r2SCAN+rVV10 predicts that PdPtS₂ [P4₂/m] has a G of 44 GPa and an E of 121 GPa.